Calculations on MgZr2Au3 (space group P4/mmm) with HSE06 hybrid DFT yield a V/N of 19 Å^3/atom. With DD-r2SCANH, we obtain for In4Se3S (space group Cm) a calculated band-gap energy of 1.6 eV. With HSE06 hybrid DFT, we obtain for InAlO3 (space group R-3) (in the unit cell of GaAlO3) a calculated minimum direct band gap of 5.688 eV. Calculations on La4GeP (space group P4/mmm) with SCAN (remark: doubtful: it includes the strain energy of another functional's geometry) yield a formation energy from the elements of -0.9 eV atom⁻¹. With DFT-LDA, we obtain for BiGaSeTe2 (space group R-3m) a V/N of 28 Å^3/atom. Calculations on CuBTeSe (space group Cc) with SevenNet-l3i5 (machine-learned potential) yield a minimum optical phonon frequency ω_min at the Γ point (imaginary modes negative) of 55.81 1/cm. Calculations on BaMoPO6 (space group P312) with rMS-RPBEl (remark: not the ground state) yield a magnetization M of 0.1 μB per atom. With PET-MAD-S 1.6 (machine-learned potential), we obtain for BaZnOS (space group P6_3mc) a lattice thermal conductivity (κ_xx + κ_yy + κ_zz)/3 at 300 K of 2.913 W/mK, a 300 K lattice thermal conductivity (LTC) transverse to the c axis of 3.018 W/mK, a lattice thermal conductivity κ_L along c at 300 K of 2.704 W/mK and an isotopically pure lattice thermal conductivity κ_pure at 300 K, averaged over x, y and z of 2.937 W/mK. Calculations on rock-salt GaN ((110) biaxial strain, ε = +3%) with r2SCAN+D4 yield a strain energy of 28.37 meV/atom and a direction-averaged in-plane stress σ_ip (positive for tension) of 15.54 GPa. Calculations on CdZn4S3Se2 (space group R3m) with PET-OMAD-S (machine-learned potential) yield a C44 of 22.64 GPa, a ν_VRH of 0.321, a polycrystalline longitudinal sound velocity of 4.582 km s⁻¹, a polycrystalline transverse sound velocity of 2.355 km s⁻¹ and a Debye temperature from elastic constants of 282.5 K. Calculations on Rh2Cu3 (space group R-3m) with DFT-LDA (remark: doubtful) yield a V/N of 13 Å^3/atom. Calculations on BaCaPCl (space group R3m) with AM05 yield a formation energy from the elements of -1.8 eV atom⁻¹. Calculations on Fe6AlGe (space group P4/mmm) with HSE06 hybrid DFT yield a magnetization M of 2.1 μB per atom. With DFT (PBEsol), we obtain for HgInBiSe (space group R3m) a V/N of 34 Å^3/atom. With PET-OMat-S (machine-learned potential), we obtain for In4GaN5 (space group C2/m) a VRH shear modulus G of 89.99 GPa, a polycrystalline Young's modulus (Hill) of 227.5 GPa, a ν_VRH of 0.264, a polycrystalline longitudinal sound velocity of 5.925 km s⁻¹, a polycrystalline transverse sound velocity of 3.354 km s⁻¹ and a Debye temperature from elastic constants of 479.3 K. With PET-OMat-S (machine-learned potential), we obtain for L12 CrPd3 (-1.5% axial strain along [001] at fixed cross-section) a maximum zone-centre phonon frequency ω_max of the modelled cell of 253.2 1/cm, a strain energy of 2.022 meV/atom and an axial stress under uniaxial loading (tensile positive) of -2.914 GPa.